Calculated properties

HSE06 ΔSCF on r²SCAN+rVV10 geometries predicts that a Br atom (bonded to Br) of intact adsorbed Br2 on bare α-Al2O3(0001) (coverage 0.73 per nm²) (remark: its lab check passed, but had no case like this; less sure, as electrons probably drifted into a level that the hole pulls down; a charge-transfer final state, so the main line may lie higher) has a Br 3d5/2 binding energy (referenced to the vacuum level of the adsorbate-free surface, calibrated to one measured line) of 75.00 eV.